Simulation summary

When the etch step (*O)3Si(OH) + HF(g) + NH3(g) → (*O)2SiF(OH) + *OH + NH3(g) (HF breaking the Si-O back bond, with NH3 as the proton's relay) on α-quartz SiO$_{2}$(10$\bar{1}$0) with a vicinal silanol density of 7.6 nm⁻² (1.31 nm² slab model) is calculated with transition-state theory on HSE06-D3(BJ)//r2SCAN+rVV10 with a ωB97M-V cluster correction (remark: r2SCAN+rVV10 missed its lab check on barriers; a higher saddle may lie on the way; a proton is already shared or passed in the adsorbed state; the products lie above the transition state), the log10 of the forward rate constant (s⁻¹) at 25 °C, starting from the adsorbed reactant is -17.5, the log10 of the forward rate constant (s⁻¹) at 250 °C, starting from the adsorbed reactant is -4.3 and the log10 of the forward rate constant (s⁻¹) at 600 °C, starting from the adsorbed reactant is 2.7.
When the etch step (*N)2(*NH)SnF + HF(g) + H2O(g) → (*N)2SnF2···*NH2 + H2O(g) (HF adding across the Sn-N back bond (to *NH), with H2O as the proton's relay; Sn in place of the reacting Si atom) on (0001)-oriented β-Si$_{3}$N$_{4}$ covered by NH$_{2}$ and NH species at respective areal densities of 6.0 and 6.0 per nm² (1.50 nm² slab model) is calculated with transition-state theory on HSE06-D3(BJ)//r2SCAN+rVV10 with a ωB97M-V cluster correction (remark: r2SCAN+rVV10 missed its lab check on barriers; a lower path may exist), the log10 of the forward rate constant (s⁻¹) at 25 °C, starting from the adsorbed reactant is -8.4, the log10 of the forward rate constant (s⁻¹) at 250 °C, starting from the adsorbed reactant is 0.3 and the log10 of the forward rate constant (s⁻¹) at 600 °C, starting from the adsorbed reactant is 5.0.